DFT results

r2SCAN ΔSCF predicts that a Ga atom (neighbours O at 1.84, 1.85 and 1.87 Å; H at 1.65 Å; nearest metal Ga at 2.98 Å; 1.65 Å from the defect) at an O vacancy holding two H (charge 0; as two H on metals; the missing O was bonded to 3 Ga; nearest metals Ga at 1.6 Å, Ga at 2.1 Å, Ga at 2.4 Å, In at 3.3 Å and Ga at 3.4 Å) in amorphous In-Ga oxide (In:Ga = 1:1) (remark: not checked against measurements; a learned potential made the glass; includes a lasting rearrangement of the glass) has a Ga 2p binding energy relative to the average for gallium in the defect-free film of 0.23 eV. HSE06 ΔSCF gives an Al atom (bonded to 3 N at 1.85 to 1.86 Å; 2.0 Å from the defect's centre; 3.5 Å into the Al0.25Ga0.75N from the interface at the N face (000-1) of GaN) at an N vacancy (charge +1; 4.1 Å into the Al0.25Ga0.75N from the interface at the N face (000-1) of GaN) in a stack of Al0.25Ga0.75N coherently grown on (0001)-oriented GaN (remark: atoms' shifts narrowly missed their lab check; one small model of the interface; the alloy is an ordered stand-in; the frozen core made Al's shifts 12% off in test molecules) an Al 2p core-level shift (CLS) referenced to the same atom in the defect-free cell of 0.82 eV. HISS gives one added water molecule (whole or as two hydroxyls) in amorphous In-Ga oxide (In:Ga = 1:5) (at a site beside a void where it rests at charge 0 as two hydroxyls, with O bonded to Ga at 1.94 Å, In at 2.18 Å, In at 2.62 Å, and O bonded to Ga at 2.06 Å, In at 2.15 Å, Fermi level at the conduction band minimum, against water vapour) (remark: a learned potential made the glass; not checked against measurements, and a related check on crystals missed; without dispersion; one site in one model; includes a lasting rearrangement of the glass) an E_form, charge state 0 of -0.69 eV. TASK predicts that an H interstitial near where pseudomorphic Al0.25Ga0.75As meets the (001) face of GaAs (0.1 Å into the GaAs from interface 1, bonded to 1 As + 1 Ga at charge +1, bonded to 1 Ga at charge -1) (remark: one site in one model; a metastable level in HSE06; the same calculation in HSE06 missed its lab check) has a thermodynamic charge transition level ε(+1/0) referenced to the GaAs valence band maximum of 1.19 eV and a thermodynamic charge transition level ε(0/-1) referenced to the GaAs valence band maximum of 0.36 eV. TASK on r2SCAN geometries gives bulk GaN (P63mc) in which phosphorus occupies 2.78% of the nitrogen positions (impurity density 1.2×10²¹ cm⁻³) (periodic array of neutral dopants, at the undoped r2SCAN lattice, no spin-orbit coupling) (remark: not checked against measurements) an electron–dopant scattering potential (rms matrix element × cell volume) for states 0.61 Å⁻¹ apart and 1.21 eV from the band edge of 25 eV Å³. transition-state theory on HSE06-D3(BJ)//r2SCAN+rVV10 predicts that the etch step (*O)3SiF + HF(g) → (*O)2SiF2 + *OH (HF breaking the Si-O back bond) on amorphous SiO2 with 4.1 OH per nm² (at a site where one Si atom starts bonded to F at 1.58, O at 1.60, O at 1.61, O at 1.63 Å, 1.45 nm² cell) (remark: r2SCAN+rVV10 missed its lab check on barriers; one patch of a glass that a learned potential made; one site of one small amorphous model; the reference surface relaxed to a lower form; the surface is metastable, as it has a lower form) has a log10 k_ads→TS (s⁻¹) at 25 °C, adsorbed state as reactant of -10.4, a log10 k_ads→TS (s⁻¹) at 250 °C, adsorbed state as reactant of -0.5 and a log10 k_ads→TS (s⁻¹) at 600 °C, adsorbed state as reactant of 4.8. HSE06 hybrid DFT predicts that a Ga dangling bond with three N back-bonds plus an added Cl atom near the interface between SiO2 and the polar faces of Al0.25Ga0.75N (0.6 Å into the Al0.25Ga0.75N from interface 1, the metal face, (0001), of Al0.25Ga0.75N against SiO2) (remark: one site in one model; one charge is only metastable; a lower structure may be missing; the passivant also bonds to other atoms; a nearby site is lower; a lower state of another sort isn't counted; this method missed its lab check) has a thermodynamic charge transition level ε(-1/-2) referenced to the Al0.25Ga0.75N valence band maximum of 3.90 eV. r2SCAN with a full core hole predicts that an O atom (neighbours Ga at 1.84 Å (which has 4 O), Zn at 1.91 Å (4 O), Ga at 1.94 Å (5 O)) in amorphous Ga-Zn mixed oxide with a molar Ga-to-Zn ratio of 1:2 (defect-free, quenched sample 4, 1 eV broadening, energy scale calibrated to ZnO's measured peak) (remark: not checked against measurements; a learned potential made the glass) has an O K-edge XAS cross section at the maximum of the sole peak of 1.06 Mb. PBEsol on r2SCAN geometries gives diffusion of interstitial Ir in ZrB2 (space group P6/mmm) (remark: not checked against measurements; may not be converged with the cell's size) a solution energy at the highest saddle point, relative to bulk Ir of 11.66 eV. HSE06 hybrid DFT gives one H atom captured in an O vacancy in a-InSnZnO_x (In:Sn:Zn = 1:1:1) (mean over sites) (remark: a learned potential made the glass; not checked against measurements; the RPA puts such levels lower in energy; some of its traps are shallow in r2SCAN, and may ionise in a larger cell; at some sites another trap is over 1 eV lower) a (+1/-1) level's depth below the conduction band minimum of -0.90 eV and a +1/-1 defect level depth below the conduction band edge (positive = below E_C), after any hop to a lower-energy site in each charge state of -1.07 eV. HSE06 on r2SCAN+rVV10 geometries gives polar orthorhombic (Pca21) HfO2 with La on 6.25% of the cation sites and compensating vacancies on 1.56% of the O sites ((111) film at +1% biaxial strain, one quasi-random Hf30La2O63 cell, uniform polarization reversal through the tetragonal structure) a calculated VBM–CBM gap (at the transition state) of 5.0 eV. r2SCAN meta-GGA gives W incorporated on the Al sublattice in sapphire (Al2O3) (net spin 0 μB at charge -3 and 1 μB at charge -4) (remark: one charge is never the lowest (negative U); a lower electronic state was found; an unsure charge correction; a lower state was found; such energies were too low in their lab check) a vertical absorption energy for exciting an electron from the defect at charge -4 to the conduction band of 2.35 eV and a vertical optical emission energy, defect to valence band, charge -4 before capture of 4.80 eV. RPBE on r2SCAN geometries gives one impact of a neutral 50 eV Ar atom on clean (110) surface of molybdenum (incident at 55° from the normal, on a line that passes 1.26 Å from Mo at the top and 1.00 Å from Mo at the top, slab at 0 K, at the moment of the greatest force on the projectile) (remark: not checked against measurements; one trajectory, not a mean) a system potential energy measured from that of the unperturbed target and the free projectile of 19.60 eV. transition-state theory on HSE06-D3(BJ)//r2SCAN+rVV10 predicts that the reaction SiH2Cl2(g) → SiH2Cl* + Cl* (dissociative adsorption; SiH2Cl goes to the P atom and Cl to the Ge atom) at the two atoms of one dimer (bare Ge and bare P) on otherwise H-covered Ge(001)-2×1 (2.56 nm² cell) (remark: r2SCAN+rVV10 missed its lab check on barriers) has a log rate (base 10, s⁻¹ per free site) with the gas at 1 Torr as the initial state, at 300 °C of 2.0, a log rate (base 10, s⁻¹ per free site) with the gas at 1 Torr as the initial state, at 400 °C of 1.9, a log rate (base 10, s⁻¹ per free site) with the gas at 1 Torr as the initial state, at 500 °C of 1.9, a log10 k_ads→TS (k in s⁻¹) at 300 °C of 8.5, a log10 k_ads→TS (k in s⁻¹) at 400 °C of 9.0 and a log10 k_ads→TS (k in s⁻¹) at 500 °C of 9.4. r2SCAN meta-GGA predicts that vanadium incorporated on the Si sublattice in β-Si3N4 (charge +1) has a V-N bond length (3 nearest N atoms) of 1.80 Å, a V–N stretching force constant for the 3 nearest N neighbors of 20.3 eV/Å², a V–N distance (4th nearest N atom) of 1.81 Å and a k_stretch(V–N) for the 4th nearest N of 18.8 eV/Å². HSE06 hybrid DFT gives Cu incorporated on the Ga sublattice in GaP (charge 0, spin 1, about C3v symmetry, nucleus: P with 1 Cu at 2.27 Å and 3 Ga at 2.34 Å, 2.27 Å from the atom with the most spin) (remark: sensitive to the k-mesh; rough, as it's sensitive to the k-mesh; the isotropic part lacks core polarization) a ³¹P HFC A_xx (principal value of smallest magnitude) of -4.15 MHz, a ³¹P hyperfine parameter A_yy (principal value of intermediate magnitude) of -4.15 MHz and a largest-magnitude principal value of the ³¹P hyperfine tensor of -18.9 MHz. RPBE//rev-vdW-DF2 predicts that the reaction Ir(acac)(CO)2* + H* → Ir(CO)2* + Hacac* on Ir(100) (Hacac: acetylacetone (enol), acac: acetylacetonate) (remark: this method puts whole depositions too far uphill) has a ΔE_rxn (species adsorbed separately) of -0.55 eV. PBEsol + defect scattering theory predicts that interstitial C next to a vacancy of Ti in TiSi2 (space group Fddd) (in a hole beside the vacant site, with a the shortest axis and c the longest) (remark: not checked against measurements) has an orientationally averaged specific residual resistivity (dilute limit) of 44.9 μΩ cm per at.%. PBEsol ΔSCF on r2SCAN+rVV10 geometries predicts that a C atom (in a molecule with no bond to the surface; bonded to 3 H and C; one of 2 alike) of intact adsorbed 3-hexyne on amorphous HfO2 with 6.7 OH per nm² (coverage 0.84 per nm²) (remark: not checked against measurements; one small patch, and a learned potential made the glass) has a core-level C 1s binding-energy shift (relative to C bonded to 3 H and C in gaseous hexyne) of -1.20 eV. r2SCAN ΔSCF gives a Ga atom (neighbours O at 1.81, 1.87, 1.93, 2.03 and 2.05 Å; nearest metal Ga at 2.88 Å; 2.51 Å from the defect) at interstitial H (charge +1; as a hydroxyl; nearest metals Ga at 2.5 Å, Ga at 2.5 Å, Ga at 2.8 Å, Ga at 2.8 Å and In at 3.0 Å) in amorphous In-Ga-Zn-O (In:Ga:Zn = 1:4:1) (remark: not checked against measurements; a learned potential made the glass; without the cell's charged background, about 0.2 eV higher per unit of positive charge) a Ga 2p binding energy relative to the average for gallium in the defect-free film of -0.20 eV. transition-state theory on r2SCAN+rVV10 gives one He atom in x = 1.75 composition of a-SiOₓ modeled by Si40O70 (at one cell's bottleneck, in a ring of 7 Si and 7 O atoms, centred 2.07 Å from the nearest atom of the undisturbed glass, closest contact He to O 2.28 Å) (remark: not checked against measurements; the glass is a bond-switching model; uncertain by an order of magnitude or more; a real film may be far more permeable) a cell-specific log10 permeability (mol/(m s Pa), dilute gas, T = 25 °C) of -19.9, a cell-specific log10 permeability (mol/(m s Pa), dilute gas, T = 200 °C) of -17.5, a cell-specific log10 permeability (mol/(m s Pa), dilute gas, T = 400 °C) of -16.2 and a cell-specific log10 permeability (mol/(m s Pa), dilute gas, T = 900 °C) of -14.9. r2SCAN meta-GGA predicts that a freestanding (111) thin film (t = 1.19 nm) of Au (space group Fm-3m) (5 atomic layers, with 6.8 Cl atoms/nm² adsorbed in an ordered layer on the top face, 300 K, current along [10-1]) (remark: not checked against measurements; the adsorbed atoms are so close that they probably repel and overlap) has a ballistic conductance divided by width (G_b/W) of 10.5 G₀/nm, a Sharvin conductance per unit area of 0.685 ×10¹⁵ S/m², a specific ballistic conductance (G/A) divided by its bulk value of 0.759, a conductivity relative to bulk at the same constant relaxation time of 0.535 and a ballistic conductance relative to the clean film along the same crystal direction of 0.735. HSE06 hybrid DFT predicts that Sr on Hf's site next to a vacancy of O in HfZrO4 (space group Pc) (polar orthorhombic phase, Hf and Zr in alternate (001) planes, charge -1, spin 1/2, on the O site with 2 Hf and 1 Zr at a mean 2.11 Å, about C1 symmetry, nucleus: Zr with 6 O at 2.03 to 2.24 Å, with the most spin) (remark: the isotropic part is numerically unsure by about 3 MHz; the isotropic part lacks core polarization) has a ⁹¹Zr isotropic hyperfine coupling constant of -107 MHz. HSE06 on r2SCAN+rVV10 geometries gives scandium-doped rocksalt Zn0.67Mg0.33O, dopant site fraction 8.33%, compensating cation-vacancy site fraction 4.17% (stress-free, one quasi-random Zn26Mg16Sc4O48 cell) (remark: not checked against measurements) a valence band offset relative to the wurtzite phase (anion-aligned) of 0.23 eV and a CBO with respect to the wurtzite phase (anion-aligned, positive if higher than in wurtzite) of 0.73 eV.